Simulation summary

Crystal; Symmetry; System; Method; Computed VBM–CBM gap [eV]; measured
molybdenum diarsenide (MoAs2); Cmc2_1; -; vdW-DF-C09; 0.00; MoAs2 (C2/m): band gap 0 eV (a metal, no gap)
AuKBr2; P6_3/mmc; at the lattice parameters of KAuCl2; HSE06; 4.54; -
SnCoCl2F4; P-1; -; HSEsol; 3.55; -
HfZr2VN4; Pmmm; -; r2SCAN; 0.00; -
Ca2NaSbO; P4/mmm; -; DD-RSH-CAM; 1.41; -
PdAu; I4_1/amd; -; HSE06; 0.00; -
ordered Sr0.5Ca0.5Ag; P4/mmm; -; HSEsol; 0.00; -
Y2LaNC2; P-3m1; (0001)-plane biaxial strain: +2%; LDA; 0.00; -
ordered Cd0.5Hg0.5Te; Pmm2; -; HISS; 1.00; -
ordered YSc0.5In0.5N2; P4/mmm; +3% biaxial (001) strain at constant perpendicular cell length; optB86b-vdW; 0.00; -
K2ScRuO6; Amm2; -; HSE06; 0.00; -
Al3LuO6; R3; -; DD-RSH-CAM; 8.78; -